Computed values

According to r²SCAN with semicore states, an O atom (bonded to 4 Zn at 1.91 to 2.08 Å) in amorphous Ga-Zn oxide (Ga:Zn = 1:5) (defect-free, quenched sample 6) (remark: such values missed their lab check; a learned potential made the glass; the sign means little, as η is near 1) has a ¹⁷O C_Q of 2.35 MHz.
At the r²SCAN with half a core hole level, an O atom (neighbours Ga at 1.91 Å (which has 4 O), In at 2.21 Å (6 O), In at 2.21 Å (5 O), In at 2.25 Å (5 O)) in amorphous In-Ga oxide (In:Ga = 3:1) (defect-free, quenched sample 8, 1 eV broadening, energy scale calibrated to ZnO's measured peak) (remark: such values missed their lab check; a learned potential made the glass) shows a rising-edge energy at 0.25 Mb in the O K-edge absorption spectrum of 531.75 eV, an O K-edge XAS intensity-weighted average energy (IWAE, 528–548 eV) of 538.70 eV, an energy of the 1st of 2 peaks in the oxygen K-edge X-ray absorption spectrum of 534.6 eV and an O K-edge photoabsorption peak location (no. 2 of 2) of 538.6 eV.
According to RPBE//rev-vdW-DF2, the reaction Ir(C2H4)2(Cp)* → Ir(cyclo[CCHCHCHCH])(C2H4)2* + H* on Ir(211) precovered with 7.7 NH per nm² (1.82 nm² cell) (remark: it binds differently on the clean surface; the top lies below the separated reactants or products) has a transition-state energy relative to that on the clean surface, both referenced to the gas phase of 2.27 eV.
At the r²SCAN + one-dimensional multiphonon theory with HSE06 coupling level, substitutional tin on the zirconium site in monoclinic zirconia (net spin 0 μB at charge 0 and 1 μB at charge -1) (remark: one charge is never the lowest (negative U); from an extrapolated curve; such values missed their lab check badly, and real capture can be far faster) shows a direct non-radiative multiphonon capture cross-section for electrons at 300 K, defect initially in charge state 0 of 4.3e-15 cm².
At the HISS level, interstitial H in non-crystalline In-Sc oxide of metal ratio In:Sc = 5:1 (remark: a learned potential made the glass; not checked against measurements) shows a width (standard deviation) of the distribution of (+1/-1) transition levels over sites (charge -1 limited to the hydride form) of 0.19 eV.
According to optB88-vdW//rev-vdW-DF2, the dissociation of adsorbed AlH(CH3)2 into adsorbed AlH(CH3) and CH3 on the Al-terminated Ni2Al3(10-11) surface (remark: this method puts whole depositions too far uphill) has an energy of reaction with all species adsorbed separately of -0.41 eV.
According to RPBE//rev-vdW-DF2, the reaction MoCp2Cl2* → Mo(cyclo[CCHCHCHCH])CpCl2* + H* on Mo(110) precovered with 24.0 B per nm² (1.75 nm² cell) (remark: the barrier may be too high, as the path starts above the reactants' lowest state; the search may have missed a lower arrangement of the layer; it binds differently on the clean surface; further bonds break past the saddle) has a transition-state energy relative to that on the clean surface, both referenced to the gas phase of 1.12 eV.
According to PBE0-D3(BJ)/SMD//B3LYP-D4, the aqueous cleavage of the Y-O bond of Y(OH)2(H2O)-OSi(OH)3 (a cluster model of a silicate of Y) by water (3 further explicit waters, in pure water, hydrolysis) (remark: this method missed its lab check; the metal has fewer neighbors than in many solids, so may react far more easily than its film; the metal may hold too few waters; ωB97M-V's barriers on metals are below measured ones; forms with a further bridge, which can be much lower, were left out) has a Gibbs free energy of activation ΔG‡ at 25 °C for the greatest climb from the reactants or any previously reached minimum of 29.5 kJ/mol and a log10 of the per-bond transition state theory rate in s⁻¹ at 25 °C in pure H2O of 7.6.
According to r2SCAN meta-GGA, a Ga atom (bonded to 5 O; 3.27 Å from the defect) at an O vacancy holding two H (charge 0; as two H on metals; the missing O was bonded to 2 In and 2 Ga; nearest metals Ga at 2.2 Å, Ga at 2.2 Å, In at 2.3 Å, In at 2.8 Å and In at 3.4 Å) in amorphous oxide of In and Ga in the atomic ratio 1:1 (remark: not checked against measurements; a learned potential made the glass; with the core hole its sign may differ) has an initial-state Ga 1s core-level binding energy shift relative to the Ga average in the defect-free film of 0.32 eV and a Ga 1s binding energy shift without final-state effects, relative to the same atom in the absence of the defect of 0.07 eV.
At the PBEsol with a finer k-mesh on r²SCAN+rVV10 geometries level, a shorted capacitor of polar (Pca21) HfO2 (001) between Zr(0001) electrodes (8 cation planes thick, hcp Zr strained to fit the film, abrupt single-domain model, polarization counted from cubic fluorite) (remark: the same calculation in HSE06 missed its lab check; the electrode is strained by up to 7.1%; an electrode reconstructed) shows an electron SBH at the interface on the tail side of the polarization vector of 0.92 eV, an n-type SBH (polarization into the interface) of 1.15 eV, a Schottky barrier for holes Φ_Bp (P away from the contact) of 3.47 eV and a hole barrier Φ_h at the interface with positive bound polarization charge of 3.24 eV.
According to ωB97M-V/SMD//B3LYP-D4, HF2⁻-mediated Si–Ge bond breaking with NH4⁺ participation in the SiGe model compound SiH(GeH3)2-GeH3 in water (3 further explicit waters, etchant at 1 mol/L, its parts already together, associative path) (remark: this method missed its lab check; no saddle was found, so a constrained structure stands in for it; in ωB97M-V/SMD it lies below a neighboring minimum, so is no barrier from that side) has a free-energy change from the separated reactants to the second transition state (Si–Ge bond scission accompanied by hydrogen transfer) at 25 °C of 88.7 kJ/mol.
At the B3LYP-D4/C-PCM level, the aqueous cleavage of the Si-C bond of SiF3-CH2F (a cluster model of a low-k film, as made or after a plasma) by acid hydrolysis with H3O⁺ (3 further explicit waters, etchant at 1 mol/L, associative path) (remark: this method missed its lab check; probably too high, as the hydronium must stay beside the bond) shows an increase in Gibbs energy at 25 °C across the pair of points setting the barrier in ωB97M-V of 177.3 kJ/mol.